CsBr3 in Pnma, (010) surface, 13.1 Å film by DFT (PBEsol) => ionization energy 6.03 eV
Ca$_3$InNSb$_2$ in Immm, tellurium-on-antimony substitution, 1 in every 10 substituted by DFT (PBEsol) => DOS within ~0.4 eV of E$_F$ 0.126 states/eV per atom
CI$_2$Y$_2$ in R$\bar{3}$m, isolated sheet, 1L by r2SCAN+D3(BJ) => E$_{vac}$ − E$_{CBM}$ 4.49 eV
YCo2In in Pmma by PBEsol+DMFT => largest long-lived d-shell local moment in the paramagnetic state 0.722 Bohr magnetons, largest unscreened (instantaneous) d-shell local moment 1.564 Bohr magnetons, quasiparticle mass renormalisation 1.983
Br$_2$Cl$_4$Cs$_2$Ge in I4/mmm, (101) surface, film thickness 11.9 Å by AM05 => surface formation energy 0.08 J m⁻²
Sc5P4O in I4, La substituting for Sc (13-fold site), 1 in 15 by SOGGA11 (remark: doubtful: it includes the strain energy of another functional's geometry) => ΔE$_{sub}$ 0.32 eV
AgCrCs$_2$CuTe$_4$ in Cm by r2SCAN meta-GGA => average distance between Cu and its 6 nearest neighbours 2.723 angstrom, average distance between Ag and its 6 nearest neighbours 2.766 angstrom
AsISr$_2$ in R$\bar{3}$m, (11$\bar{2}$0) surface, film thickness 9.1 Å by DFT (PBEsol) => surface formation energy 0.65 J m⁻²
Zr2BN in Cmcm, (001) surface, 8.0 Å film by BEEF-vdW => work function φ 3.50 eV
Ni2AuInSb in P3m1, (11-20) surface, 4.2 Å film by r2SCAN+rVV10 => work function φ 4.64 eV
NbSeTe in R3m, sheet, 1 layer by r2SCAN+D3(BJ) => DOS within ~0.2 eV of E$_F$ 0.991 states/eV per atom
MoNiP in Pnma, chromium-on-molybdenum substitution, 1 in every 8 substituted by DFT (PBEsol) => ΔE$_{sub}$ 0.18 eV
ordered TiSi$_{0.5}$Ge$_{1.5}$ in C222, neutral missing silicon atom, 36 atoms per supercell by DFT-LDA => DOS within ~0.4 eV of E$_F$ 0.490 states/eV per atom
KInO2 in R-3m by r2SCAN meta-GGA => lattice parameter a 3.310 angstrom, c 18.31 angstrom
N$_4$NbTa$_2$V in P$\bar{6}$m2 by DFT (PBEsol) => lowest q = 0 optical phonon frequency ν$_{opt}$ (minus sign if imaginary) 105.7 cm⁻¹
Cd$_6$SSe$_4$Te in Cm by DFT-LDA => theoretical electronic gap between occupied and empty levels 0.152 eV